Relaxed structures from a DFT study of Mg on B's site next to interstitial H in BN (F-43m)

They can include metastable forms, forms that only their symmetry keeps from distorting, and reference structures, such as a clean host or a free molecule. Many lattices were held, and may come from another functional. Learned potentials proposed many of the starting structures, and made any amorphous part.

A supercell with the defect (107 B, 1 H, 1 Mg and 108 N atoms), relaxed in r2SCAN:
217
Lattice="0 10.8294 0 -10.8294 0 0 0 0 10.8294" pbc="T T T"
B -7.21 0.012 0.012
B -3.604 0.002 0
B -9.02 1.814 0.009
B -5.409 1.808 0.003
B -7.217 3.61 0.004
B -3.608 3.608 0.001
B -0.002 3.605 0
B -9.031 5.4 0.013
B -5.413 5.413 0.002
B -1.808 5.41 0.003
B -7.222 7.222 0
B -3.609 7.217 0.004
B -0.011 7.21 0.012
B -5.4 9.031 0.013
B -1.814 9.02 0.009
N -9.927 0.904 0.903
N -6.31 0.91 0.909
N -2.706 0.904 0.901
N -8.12 2.713 0.908
N -4.51 2.709 0.904
N -0.904 2.706 0.901
N -9.929 4.503 0.909
N -6.315 4.512 0.903
N -2.709 4.51 0.904
N -8.122 6.313 0.905
N -4.512 6.315 0.903
N -0.91 6.31 0.909
N -9.93 8.119 0.905
N -6.313 8.122 0.905
N -2.713 8.12 0.908
N -8.119 9.93 0.905
N -4.503 9.929 0.909
N -0.904 9.927 0.903
B -9.024 0.003 1.802
B -5.409 0.006 1.803
B -1.806 0.002 1.799
B -7.217 1.809 1.804
B -3.608 1.807 1.803
B -0.002 1.806 1.799
B -9.026 3.606 1.8
B -5.413 3.61 1.804
B -1.806 3.608 1.803
B -7.22 5.41 1.798
B -3.61 5.413 1.804
B -0.006 5.409 1.803
B -9.029 7.217 1.798
B -5.409 7.22 1.798
B -1.809 7.217 1.804
B -7.216 9.03 1.798
B -3.606 9.027 1.8
B -0.002 9.024 1.802
N -8.12 0.908 2.702
N -4.511 0.906 2.706
N -0.908 0.908 2.698
N -9.929 2.714 2.697
N -6.315 2.709 2.707
N -2.709 2.709 2.705
N -8.122 4.502 2.697
N -4.513 4.513 2.708
N -0.906 4.511 2.706
N -9.932 6.312 2.701
N -6.313 6.313 2.7
N -2.709 6.315 2.707
N -8.122 8.122 2.7
N -4.502 8.122 2.697
N -0.908 8.12 2.702
N -9.928 9.928 2.706
N -6.311 9.932 2.701
N -2.714 9.929 2.697
B -7.217 0.012 3.599
B -3.608 0.006 3.604
B -0.011 0.011 3.596
B -9.031 1.819 3.595
B -5.413 1.808 3.608
B -1.808 1.808 3.604
B -7.22 3.604 3.604
B -3.61 3.61 3.608
B -0.006 3.608 3.604
B -9.032 5.388 3.582
B -5.412 5.412 3.607
B -1.807 5.413 3.608
B -7.215 7.215 3.564
B -3.603 7.22 3.604
B -0.012 7.217 3.599
B -9.026 9.026 3.603
B -5.387 9.032 3.582
B -1.818 9.031 3.594
N -9.933 0.94 4.475
N -6.315 0.906 4.51
N -2.714 0.91 4.505
N -8.122 2.71 4.508
N -4.512 2.709 4.51
N -0.91 2.714 4.505
N -9.932 4.506 4.506
N -6.313 4.506 4.508
N -2.709 4.512 4.51
N -8.137 6.275 4.47
N -4.506 6.313 4.508
N -0.906 6.315 4.51
N -9.937 8.122 4.503
N -6.275 8.137 4.47
N -2.71 8.122 4.508
N -8.122 9.937 4.503
N -4.506 9.932 4.506
N -0.94 9.933 4.475
B -9.067 0.038 5.39
B -5.405 0.012 5.412
B -1.817 0.012 5.405
B -7.222 1.805 5.417
B -3.609 1.809 5.412
B -0.011 1.817 5.405
B -9.029 3.603 5.411
B -5.41 3.604 5.415
B -1.809 3.61 5.412
B -7.215 5.369 5.41
B -3.603 5.41 5.415
B -0.012 5.405 5.412
B -9.091 7.158 5.353
B -5.369 7.215 5.41
B -1.805 7.222 5.417
B -3.603 9.03 5.411
B -7.158 9.092 5.352
B -0.038 9.067 5.39
H -7.361 7.365 5.562
N -7.937 7.937 6.131
N -10.064 10.064 6.168
N -8.125 0.91 6.319
N -4.507 0.908 6.315
N -0.935 0.935 6.31
N -9.93 2.71 6.314
N -6.313 2.71 6.317
N -2.713 2.713 6.315
N -8.122 4.505 6.316
N -4.502 4.502 6.317
N -0.908 4.507 6.315
N -9.937 6.308 6.317
N -6.275 6.275 6.332
N -2.71 6.313 6.317
N -4.505 8.122 6.316
N -0.91 8.124 6.319
N -6.309 9.937 6.317
N -2.71 9.93 6.314
B -3.607 0.003 7.219
B -0.021 0.021 7.185
B -9.026 1.804 7.221
B -5.4 1.819 7.226
B -1.814 1.814 7.214
B -7.216 3.603 7.224
B -3.606 3.606 7.221
B -0.002 3.607 7.219
B -9.026 5.408 7.221
B -5.387 5.387 7.227
B -1.818 5.4 7.226
B -3.603 7.216 7.224
Mg -8.997 8.997 7.192
B -5.408 9.026 7.221
B -1.804 9.026 7.22
B -7.195 0.038 7.262
B -7.158 7.158 7.287
B -0.038 7.196 7.262
N -9.922 0.904 8.117
N -6.28 0.94 8.128
N -2.708 0.904 8.122
N -8.119 2.71 8.125
N -4.503 2.714 8.124
N -0.904 2.708 8.122
N -9.928 4.511 8.123
N -6.312 4.506 8.127
N -2.714 4.503 8.124
N -8.122 6.308 8.132
N -4.506 6.311 8.127
N -0.94 6.28 8.128
N -6.309 8.122 8.132
N -2.71 8.119 8.125
N -4.511 9.928 8.123
N -0.904 9.922 8.117
N -10.064 7.973 8.259
N -7.974 10.065 8.259
B -8.99 0.021 9.045
B -5.401 0.011 9.035
B -10.826 1.8 9.02
B -7.21 1.817 9.035
B -3.604 1.806 9.026
B -9.024 3.607 9.027
B -5.409 3.608 9.03
B -1.806 3.605 9.026
B -7.217 5.405 9.036
B -3.608 5.409 9.03
B -0.011 5.401 9.035
B -5.405 7.217 9.036
B -1.817 7.21 9.035
B -3.607 9.024 9.027
B -0.021 8.99 9.045
B -1.8 10.826 9.02
B -9.067 7.196 9.062
B -7.195 9.067 9.062
N -4.503 0.908 9.932
N -0.9 0.9 9.924
N -9.927 2.708 9.928
N -6.31 2.714 9.934
N -2.706 2.706 9.928
N -8.12 4.507 9.932
N -4.511 4.511 9.931
N -0.908 4.503 9.932
N -6.315 6.315 9.93
N -2.714 6.31 9.934
N -8.125 8.124 9.934
N -4.507 8.12 9.932
N -9.922 9.922 9.928
N -2.708 9.927 9.928
N -8.115 0.935 9.959
N -9.933 6.28 9.964
N -0.935 8.115 9.959
N -6.28 9.933 9.964
B -1.802 1.803 10.827
B -9.026 9.026 10.828
B -10.826 10.826 10.824
